NiTi martensite, -1.5% biaxial strain in the (010) plane by DFT (PBE) -> longest Ni–neighbour distance in the first coordination sphere 2.883 Å, out-of-plane strain ε_⊥ for the (010) orientation 1.669 %
MnFe2Pt4Ni5 [#25], +1.5% uniaxial strain along [100] by DFT (PBEsol) -> longest Ni–neighbour distance in the first coordination sphere 2.719 Å, avg. transverse strain ε_T -0.534 %
Li4NiPdAs4 [#12], -1% biaxial strain in the (001) plane by DFT (PBEsol) -> longest Ni–neighbour distance in the first coordination sphere 2.712 Å, out-of-plane strain ε_⊥ for the (001) orientation 0.447 %
Ni3Cu3Sn2 [#38], +2.4% biaxial strain in the (100) plane by DFT (PBE) -> longest Ni–neighbour distance in the first coordination sphere 2.933 Å, out-of-plane strain ε_⊥ for the (100) orientation -2.061 %
Ni2Ge [Pnma], -1% biaxial strain in the (100) plane by DFT (PBE) -> longest Ni–neighbour distance in the first coordination sphere 2.894 Å, out-of-plane strain ε_⊥ for the (100) orientation 1.688 %
Ni2GeSi [#31] by DFT (PBEsol) -> longest Ni–neighbour distance in the first coordination sphere 2.840 Å